Simulation summary

1. elementary step SiCl3* → SiCl2* + Cl* at the Co/Si-terminated (110) surface of CoSi2: rev-vdW-DF2 (remark: not checked against measurements) reaction energy with each species adsorbed separately -0.01 eV
2. H interstitial in low-density amorphous InGaZnO4 (4.75 g/cm³), structure 1, 168 atoms per cell: DD-PBE0 + transition-state theory with r2SCAN prefactors (remark: a learned potential made the glass; the activation energy is too high, to judge by measurements) log10 of the defect diffusivity in cm²/s, charge +1, 100 °C -16.4, log10 of the defect diffusivity in cm²/s, charge +1, 200 °C -13.3, log10 of the defect diffusivity in cm²/s, charge +1, 300 °C -11.4, log10 of the defect diffusivity in cm²/s, charge +1, 400 °C -10.0
3. B27-titanium monoboride: PBEsol (remark: not checked against measurements) specific Sharvin conductance, (001) plane 0.567 ×10¹⁵ S/m², specific Sharvin conductance, (100) plane 0.524 ×10¹⁵ S/m², specific Sharvin conductance, (010) plane 1.04 ×10¹⁵ S/m², specific Sharvin conductance, (110) plane 0.955 ×10¹⁵ S/m², specific Sharvin conductance, (101) plane 0.544 ×10¹⁵ S/m², specific Sharvin conductance, (011) plane 0.909 ×10¹⁵ S/m²
4. loss of one H atom from adsorbed CH3CH2CH2CH2 to the Ni(111) surface, leaving CH3CH2CH2CH* and H*: optB88-vdW//rev-vdW-DF2 (remark: the same calculation in rev-vdW-DF2 missed its lab check) energy barrier for the surface reaction from the adsorbed initial state 0.46 eV
5. bare NiSi(010), in the setting Pnma, whose b is the shortest axis, surface Si atom (bonded to 4 Ni and Si, and to C of the adsorbate; 0.2 Å above the adsorbate-free surface's top heavy atom; one of 2 alike) beside intact adsorbed C2H2, coverage 0.89 per nm²: PBEsol ΔSCF on r2SCAN+rVV10 geometries (remark: its lab check passed, but had no case like this; the thin slab distorts; the surface is metastable, as it has a lower form) Si 2p3/2 XPS peak position on a Fermi-referenced binding-energy scale calibrated with one measured line 99.41 eV, Si 2p3/2 binding energy shift relative to the substrate peak -0.36 eV
6. freestanding (101)-oriented rutile TiO2 (P42/mnm) film 6 cation layers thick, (2×1) cell, NH-for-O substitution at a coverage of 2 per 50 Å² on each side: r2SCAN on r2SCAN+rVV10 geometries (remark: not checked against measurements; sensitive to the arrangement of H) magnitude of the vacuum-level offset between the two faces 0.01 eV
7. β-Si3N4(0001) with 6.0 NH2 and 6.0 NH per nm², after adsorbing 2.7 HF per nm², removal of one surface atom as NH3(g), 1.50 nm² cell: HSE06//r2SCAN+rVV10 (remark: not checked against measurements; an upper bound) ΔE_removal at the most favorable site found, with any ligands drawn from the surface 0.31 eV
8. gaseous P(O)H, name: hydridooxophosphorus: ωB97X-D3(BJ) zero-point energy 0.277 eV
9. the gas-phase ion-pair formation e⁻ + GeOI2 → GeOI⁺ (rearranged) + I⁻ + e⁻: PBE0-D3(BJ)//ωB97X-D3(BJ) (remark: not checked against measurements) 0 K thermochemical limit for the reaction 7.37 eV
10. perovskite phase of SrTiO3, (110) film at -2% biaxial strain, space group Imm2, pseudocubic axes a ≤ b: PBEsol (remark: the same calculation in PBEsol on the r2SCAN+rVV10 structure missed its lab check) electronic dielectric constant along a 6.27, clamped-ion permittivity along the b axis 6.26, high-frequency dielectric constant along c 6.30
11. Rh vacancy on the Al-terminated (210) surface of CsCl-type RhAl, bulk-truncated surface, most stable termination: r2SCAN + transition-state theory with r2SCAN vibrations (remark: this method missed its lab check on pure metals' adatoms) log10 of the [001]-direction defect diffusion coefficient in cm²/s at 300 °C -19.1, log10 of the surface diffusion coefficient for mass transport times layer thickness, δD_s in cm³/s, at 100 °C along [001] for the stoichiometric crystal -49.1, log10 of the surface diffusion coefficient for mass transport times layer thickness, δD_s in cm³/s, at 300 °C along [001] for the stoichiometric crystal -35.1, log10 of the surface diffusion coefficient for mass transport times layer thickness, δD_s in cm³/s, at 400 °C along [001] for the stoichiometric crystal -31.2
12. low quartz (silicon(IV) oxide), Y_Si defect, net magnetization 2 μB (q = +1), 1 μB (q = 0): HSE06 (remark: it has rearranged away from the named sites; the same atoms are lower as another defect) (+1/0) thermodynamic transition level above the valence band edge 1.04 eV, (+1/0) thermodynamic transition level below the conduction band edge 6.78 eV
13. TlCu2Se2 (I4/mmm), DFT-r2SCAN optimised crystal structure: r2SCAN + Boltzmann transport with a constant relaxation time (remark: this method missed its lab check on Hall coefficients for a constant mean free path; so anisotropic that a polycrystal's value can lie far from the mean) ordinary Hall coefficient R0 at 295 K in a weak field parallel to a (negative for electron-like carriers) 0.410 ×10⁻¹⁰ m³/C, ordinary Hall coefficient R0 in the low-field limit (T = 295 K, H ∥ c, negative for electrons) 1.83 ×10⁻¹⁰ m³/C, directionally averaged low-field Hall coefficient R0 at T = 295 K 0.884 ×10⁻¹⁰ m³/C
14. O interstitial near the amorphous SiO2/amorphous InGaZnO4 interface, 6.2 Å from interface 2 on the amorphous InGaZnO4 side, bonds to 1 In, 1 O, 1 Zn in charge state +2 and to 2 Ga, 1 In, 1 Zn in charge state -2: HSE06 (remark: one site in one model; shallow levels aren't counted; includes a wider rearrangement of the stack; the defect moves or rebonds away from this site; its depth differs with its charge) stable charge state at the VBM of amorphous InGaZnO4 2 e, equilibrium defect charge in the n-type limit, EF = EC of amorphous InGaZnO4 -2 e
15. Ru(cyclo-C(CHCH3)CHCHCHCHCH)* → Ru* + cyclo-C(CHCH3)CHCHCHCHCH* on Ru(0001): harmonic transition-state theory on rev-vdW-DF2 (remark: this method missed its lab check on barriers) decadic logarithm of the forward rate coefficient in s⁻¹ at 200 °C 8.7, decadic logarithm of the forward rate coefficient in s⁻¹ at 300 °C 9.3, decadic logarithm of the forward rate coefficient in s⁻¹ at 400 °C 9.8, log10 of the reverse reaction rate per site in s⁻¹ at unit coverages and 300 °C 6.0
16. a-In–Ga–Zn–O with cation ratio In:Ga:Zn = 2:1:2, Ga atom (bonded to 4 O; 2.73 Å from the defect) at interstitial H (charge +1; as a hydroxyl; nearest metals In at 2.5 Å, Ga at 2.7 Å, In at 2.7 Å, In at 2.9 Å and Ga at 2.9 Å): r2SCAN (remark: not checked against measurements; a learned potential made the glass; without the cell's charged background, about 0.2 eV higher per unit of positive charge; with the core hole its sign may differ) ΔEB(Ga 1s, initial state) with respect to the pristine-film Ga average -0.29 eV, initial-state gallium 1s core-electron binding energy minus that of the same atom without the defect -0.04 eV
17. reaction Co(acac)3(g) + SiH3N(CH3)2(g) → CoSi(s) + 2 CH2CCHCCH(g) + HCN(g) + 6 CO(g) + 21/2 H2(g), acac: acetylacetonate: optB88-vdW//rev-vdW-DF2 (remark: this method missed its lab check, putting depositions too far uphill) electronic energy of reaction 19.32 eV, reaction free energy at 200 °C with each gas at 1 bar 4.49 eV, reaction free energy at 300 °C with each gas at 1 bar 1.96 eV, reaction free energy at 400 °C with each gas at 1 bar -0.58 eV
18. amorphous In-Ga-Zn oxide (In:Ga:Zn = 3:1:2), In atom (neighbours O at 2.11, 2.12, 2.13, 2.19, 2.24 and 2.31 Å; nearest metal Ga at 3.01 Å; 2.66 Å from the defect) at interstitial H (charge 0; as H on metal; nearest metals Zn at 1.7 Å, In at 2.6 Å, In at 2.7 Å, Zn at 3.0 Å and Ga at 3.0 Å): LAK on r2SCAN geometries (remark: a learned potential made the glass; the structure isn't a minimum in HSE06; the isotropic part lacks core polarization; this form is never the stable one in HSE06) isotropic hyperfine constant A_iso of ¹¹⁵In -47.7 MHz, ¹¹⁵In HFCC (smallest-magnitude principal component) -45.1 MHz, intermediate-magnitude principal value of the ¹¹⁵In hyperfine tensor -46.8 MHz, principal hyperfine parameter Aii of ¹¹⁵In (largest in magnitude) -51.3 MHz
19. AlN(10-10) fully covered with Al–NH2 and N–H groups (one adsorbate per top-layer Al or N), band of the rock of NH2 bonded to Al (2 modes per cell) at the reacting site before the step N-H* + SiMe3(NMe2) → N-SiMe3* + HNMe2, cell area 0.9 nm²: rev-vdW-DF2 (remark: less sure, as it couples to atoms that were held) intensity-weighted band center in the harmonic approximation 729 cm^-1
20. hydrogenated amorphous carbon (a-C:H, 36 at.% H, C96H54 cell), one CH4 molecule, most stable location in one simulation box, center-to-nearest-atom distance in undisturbed glass: 2.79 Å, shortest H···H contact: 2.20 Å: r2SCAN+rVV10 (remark: not checked against measurements; the glass is a bond-switching model) energy of solution from the gas phase (negative if energetically favourable) -0.39 eV, zero-point energy correction to the solution energy 0.04 eV
21. gas-phase dissociative ionization e⁻ + YH(OMe)2 → YH(OMe) + OCH3⁺ (rearranged) + 2 e⁻: B2GP-PLYP-D3(BJ)//ωB97X-D3(BJ) (remark: not checked against measurements) 0 K thermochemical limit for the reaction 12.14 eV
22. fcc Cu bicrystal with substitutional Te at its Σ5 (210)[001] symmetric tilt boundary, GB coverage: 1 Te/(0.14 nm²), loading: tension along the GB normal, T: 0 K, lateral lattice: fixed, bicrystal: 30 sites, min. width: 3.6 Å, GB spacing: 12 Å: RPBE (remark: not checked against measurements; usually a few % past an instability) σ_ideal (peak normal tensile stress) 7.6 GPa
23. clean RuAl(110), S atom (bonded to H and C, and to 2 Ru of the surface) of intact adsorbed BuSH, adsorbed at an areal density of 1.00/nm²: r2SCAN ΔSCF on r2SCAN+rVV10 geometries (remark: not checked against measurements; at best metastable, as a reacted form is lower) core-level S 2p3/2 binding-energy shift (relative to S bonded to H and C in gaseous BuSH, after adding the adsorbate-free surface's work function) -0.17 eV, initial-state part of the S 2p3/2 shift (relative to S bonded to H and C in gaseous BuSH, after adding the adsorbate-free surface's work function) 3.11 eV, final-state (screening) part of the S 2p3/2 shift (relative to S bonded to H and C in gaseous BuSH, after adding the adsorbate-free surface's work function) -3.28 eV
24. Si–C bond cleavage in the SiC or SiCO cluster model Si(OH)3-CH(SiH3)2 by OH⁻ in aqueous solution, 3 additional explicit water molecules, 1 M etchant, associative mechanism: LC-ωPBE-D3(BJ)/SMD//B3LYP-D4 (remark: this method missed its lab check) Gibbs free energy of the reactant complex relative to the separated reactants at 25 °C -6.8 kJ mol⁻¹, Gibbs free energy of the first transition state (Si-O bond formation) relative to the separated reactants at 25 °C 54.7 kJ mol⁻¹, Gibbs free energy change for forming the intermediate adduct from the separated reactants at 25 °C 26.8 kJ mol⁻¹, free energy of the second transition state (Si–C bond breaking and hydrogen transfer) relative to the isolated reactants at 25 °C 80.8 kJ mol⁻¹, relative free energy of the product complex (PC) at 25 °C, with the sum of the isolated reactants set to zero -79.9 kJ mol⁻¹